## Ni$_2$B (I4/mcm, tetragonal)
MS2 results
a-axis lattice constant: 4.914 Å
length of lattice vector c: 4.223 Å
experiment: a = 4.99, c = 4.245 Å (CuAl2 type (C16), X-ray diffraction)